Computed values

| crystal | space group | system | theory | remark | result |
|---|---|---|---|---|---|
| gas-phase reaction InH2F → InHF + H | - | - | ωB97M-V//PBE0-D3(BJ) | not checked against measurements | bond strength as the dissociation enthalpy at T = 298 K 293.8 kJ/mol; ΔG (298 K, 1 bar) 258 kJ/mol; ΔG (500 K, 1 bar) 234 kJ/mol; ΔG (700 K, 1 bar) 209 kJ/mol |
| wet-etch step in which aqueous H$_{3}$O⁺ breaks the Si-F bond of Si(SiH$_{3}$)$_{3}$-F (a model cluster for silicon previously etched with a halogen) by acid hydrolysis | - | no further explicit waters, etchant at 1 mol/L, direct path with no adduct | PBE0-D3(BJ)/SMD//B3LYP-D4 | this method missed its lab check; with so few waters the separated reactants lie too high, so the etchant seems too reactive | complexation free energy at 25 °C (reactant complex minus separated reactants) 17.7 kJ/mol; transition-state free energy relative to infinitely separated reactants at 25 °C (Si–O bond forms as Si–F bond breaks, with H transfer) 180.7 kJ/mol; free energy of the product complex with respect to the isolated reactants at 25 °C 65.0 kJ/mol |
| amorphous SiO2 of low density | - | one HCl molecule, at one cell's lowest site, centred 3.29 Å from the nearest atom of the undisturbed glass, closest contact H to O 2.01 Å | r2SCAN+rVV10 | not checked against measurements; the glass is a bond-switching model | solution energy (relative to the free gas, negative if bound) -0.40 eV; zero-point energy correction to the solution energy 0.04 eV |
| bare W(110) | - | (cyclopentadienyl)trimethoxohafnium adsorbed on a full inhibitor layer of aniline (bound by aniline → C6H6N* + ½ H2; 2.0 per nm²), less one molecule per cell,, 1.48 nm² cell | r2SCAN+rVV10 | not checked against measurements | adsorption energy of the intact molecule, negative when bound -3.08 eV |
| tetragonal perovskite O$_{3}$PbTi | - | Co replacing Pb | r2SCAN with HSE06 band edges | less sure for a partly filled d or f shell; the host's gap is unsure; this method missed its lab check | trap level E$_{t}$ − E$_{v}$ (1+/0) 1.28 eV; trap depth E$_{c}$ − E$_{t}$ (1+/0) 1.77 eV; trap level E$_{t}$ − E$_{v}$ (0/1-) 2.35 eV; trap depth E$_{c}$ − E$_{t}$ (0/1-) 0.70 eV |
| anatase TiO$_{2}$/HfO$_{2}$ (001) superlattice | - | 1 and 1 cation planes in turn, stress-free, space group C2, the ideal anatase cell's axes a ≤ b | r2SCAN+rVV10 | not checked against measurements; the cell is polar, so this may be a frozen ferroelectric's response | formal-charge ionic polarization 9.9 μC/cm2 |
| the hcp Ru(0001) / fcc Rh(111) junction | - | the lowest in energy of 3 small samples, listed from the bottom up, strained by up to 0.3%, close-packed rows parallel, with about 25% of the atoms exchanged at random between the two interfacial planes | DFT-r2SCAN | this method missed its lab check; the mixing is imposed, and needn't be stable; it has moments that may be an artifact | work of adhesion between Ru (bottom) and Rh (top), including the demixing energy 5.09 J/m2 |
| gas-phase dissociative electron attachment e⁻ + PHMe → PMe + H⁻ | - | - | CCSD(T)//ωB97X-D3(BJ) | not checked against measurements | thermochemical threshold at 0 K 2.44 eV |
| pristine Si(001)(2×1) | - | band of the symmetric Si-H stretch of SiH2 bonded to C and Ge (one mode per cell) at the reacting site after the step SiH3CH3(g) → SiH2CH3* + H* (at neighbouring atoms of two dimers in one row (bare Ge and bare Ge)), in-plane cell area of 2.4 nm² | r2SCAN+rVV10 | the product may have lower forms | mean length of the bonds involved in the stretch 1.485 Å; longitudinal interatomic force constant (Cartesian IFC) of the bond 16.6 eV/Å² |
| a single Co adatom on Mo(110) with Si in a quarter of its top layer | - | - | transition-state theory on PBEsol with r2SCAN+rVV10's prefactor | not checked against measurements; functionals disagree on its spin; the added element's arrangement is assumed | single-path hopping rate in the most favourable direction at 25 °C 0.26 s⁻¹; single-path hopping rate in the most favourable direction at 100 °C 120 s⁻¹; single-path hopping rate in the most favourable direction at 250 °C 130000 s⁻¹; single-path hopping rate in the most favourable direction at 400 °C 6.5e+06 s⁻¹ |
| regular Si-O bond near the interface of SiO2 on Si0.75Ge0.25(001) strained to Si | - | 0.6 Å into the Si0.75Ge0.25 from interface 1, total charge 0, reaction: Si-O + H2 → Si-H + H-O | DFT-r2SCAN | one path at one site in one model; the reactants have a lower arrangement; not checked against measurements | ΔE$_{IS}$ vs. neutral site + H$_{2}$(g) 0.23 eV |
| P on S's site beside a vacancy of S in the same plane in free-standing monolayer 2H-WS2 | - | - | rev-vdW-DF2 | not checked against measurements | formation energy when neutral (from black P and α-S) 4.90 eV |
| freestanding Hf$_{0.5}$Zr$_{0.5}$O$_{2}$ membrane with (100) faces and 6 cation layers, derived from the polar oIII polymorph (Pca2_1) | - | polar c axis, alternating Hf/Zr planes, 1 × (O → NH) per 26 Å² surface cell on each side | r2SCAN+rVV10 | not checked against measurements | deviation of the cation interplanar spacing d_1,2 from its bulk value (planes indexed from the surface with positive polarization charge) -0.1 %; deviation of the cation interplanar spacing d_2,3 from its bulk value (planes indexed from the surface with positive polarization charge) 0.8 %; deviation of the cation interplanar spacing d_3,4 from its bulk value (planes indexed from the surface with positive polarization charge) 0.6 %; deviation of the cation interplanar spacing d_4,5 from its bulk value (planes indexed from the surface with positive polarization charge) 0.8 %; deviation of the cation interplanar spacing d_5,6 from its bulk value (planes indexed from the surface with positive polarization charge) 0.5 % |
| monoclinic Ga$_{2}$O$_{3}$ | - | C–Li defect pair (C$_\text{O}$–Li$_\text{Ga}$), ground-state structure at each charge state q | DFT-HSE06 | not checked against measurements | change in defect formation energy at -1.5% volumetric strain under hydrostatic deformation, charge state +2, Fermi level at the VBM 169 meV; change in defect formation energy at +1.5% volumetric strain under hydrostatic deformation, charge state +2, Fermi level at the VBM -186 meV; change in defect formation energy at -2% biaxial strain in the (001) plane for charge state +2, with the Fermi level at the VBM 41 meV; change in defect formation energy at +2% biaxial strain in the (001) plane for charge state +2, with the Fermi level at the VBM 76 meV; formation energy change ΔE$_{form}$ at the VBM for defect charge +2 (uniaxial stress ∥ [100], -1% strain) -64 meV; formation energy change ΔE$_{form}$ at the VBM for defect charge +2 (uniaxial stress ∥ [100], +1% strain) 67 meV |
| [Ni(H$_{2}$O)$_{6}$]²⁺ + C$_{2}$H$_{6}$O$_{7}$P$_{2}$²⁻ = [Ni(C$_{2}$H$_{6}$O$_{7}$P$_{2}$)(H$_{2}$O)$_{4}$] + 2 H$_{2}$O (aqueous) | - | ligand, in any protonation state: 1-hydroxyethane-1,1-diphosphonate | ωB97M-V/SMD//B3LYP-D4 with no outer waters | this method missed its lab check; the method's mean absolute error on like measurements is 8.1 log units | log K for binding at 25 °C 15.6; ΔG°_rxn(25 °C) -88.8 kJ/mol |
| reactant-side complex (gas-phase ligand exchange, WOCl$_{4}$ + Al(C$_{2}$H$_{5}$)$_{3}$ → WO(C$_{2}$H$_{5}$)Cl$_{3}$ + Al(C$_{2}$H$_{5}$)$_{2}$Cl) | - | multiplicity = 1 | PBE0-D3(BJ)//ωB97X-D3(BJ) | not checked against measurements | relative enthalpy ΔH at 298 K (isolated reactants taken as zero) -49.2 kJ/mol |
| Ru(chd) adsorbed on Ru(0001) precovered with 7.5 CO per nm² | - | 1.59 nm² cell, chd: 1,3-cyclohexadiene | optB88-vdW//rev-vdW-DF2 | the same calculation in rev-vdW-DF2 missed its lab check on clean surfaces; the clean surface's cell may differ in width | change in adsorption energy relative to the clean surface (positive = weaker binding) 0.23 eV |
| conversion of adsorbed MoO(NH$_{3}$) to adsorbed Mo(NH$_{2}$)(OH) on Mo/N-terminated β-Mo$_{2}$N(001) | - | - | optB88-vdW//rev-vdW-DF2 | this method puts whole depositions too far uphill; the program warned about an electronic state | ΔE$_{r}$ (each adsorbed species calculated separately) -0.47 eV |
| amorphous In-Zn oxide (In:Zn = 1:1) | - | O atom (bonded to 3 In and 1 Zn; 3.91 Å from the defect) at interstitial H (charge +1; as a hydroxyl; nearest metals Zn at 2.4 Å, In at 2.5 Å, Zn at 2.6 Å, In at 2.7 Å and Zn at 2.7 Å) | DFT-r2SCAN | not checked against measurements; a learned potential made the glass; includes a lasting rearrangement of the glass; without the cell's charged background, about 0.2 eV higher per unit of positive charge; with the core hole its sign may differ | O 1s BE shift (initial state only) vs. mean O BE of the defect-free film 0.53 eV; initial-state ΔBE(O 1s) vs. the same atom without the defect -0.01 eV |
| SrTiO$_{3}$ in the amorphous state | - | - | DD-PBE0 on r2SCAN+rVV10 cells | a learned potential made the glass | calculated E$_{g}$ (tail states included) 5.67 eV |
| 5-fold site of α-AlF$_{3}$(01$\bar{1}$2) | - | reaction Al(CH3)2* + F* + CH4(g) → Al(CH3)3* + HF(g) at a top Al atom (originally bonded to 5 F), surface area of 1.92 nm² per cell | rev-vdW-DF2//r2SCAN+rVV10 | not checked against measurements; a state may be metastable; includes a rearrangement of the surface | ΔE of ligand uptake 2.80 eV |
| Al$_{3}$V | I4/mmm, No. 139 | exchange of a host Al atom with a neighboring Al vacancy, diffusion step of 2.65 Å between crystallographically equivalent Al sites, Wyckoff position 4d, displacement -0.5, 0.5, 0 in lattice coordinates, Strukturbericht D0_22 | r2SCAN + a wind-force scattering model | this method missed its lab check; the scattering model may not suit this case; may be far off, as the crystal has few carriers; its sign is often wrong in transition metals | K (= Z*$_{w}$·ρ, j ∥ jump direction, negative along the electron flow) -165 μΩ·cm |
| hydroxylated α-Al$_{2}$O$_{3}$ (0001) facet with bridge-bonded OH at a surface concentration of 15.3/nm² | - | Cl atom (in BCl2; bonded to B; accepting an H bond from O; one of 2 alike) of the adsorbed product of the step O-H* + BCl3 → O-BCl2* + HCl, coverage 0.73 × 10¹⁴ cm⁻² | HSE06 ΔSCF on r2SCAN+rVV10 geometries | not checked against measurements; the product may have lower forms | Cl 2p3/2 CLS vs. B-bonded Cl in gas-phase BCl$_{3}$ -2.08 eV |
| InGaZnO$_{4}$ in the amorphous state | - | O atom (bonded to 2 Ga and 1 Zn; 2.73 Å from the defect) at an O vacancy holding one H (charge -1; as H on metal; the missing O was bonded to 1 In, 1 Ga and 1 Zn; nearest metals In at 1.5 Å, Ga at 1.6 Å, Ga at 2.6 Å, Ga at 3.5 Å and Ga at 3.6 Å) | DFT-r2SCAN | such values missed their lab check; a learned potential made the glass; the structure isn't a minimum in HSE06; metals trap two of the electrons, and in HSE06 such forms are almost never as stable as charge +1 | nuclear quadrupole coupling constant C_Q of ¹⁷O 4.13 MHz; quadrupolar asymmetry parameter η$_{Q}$ 0.42 |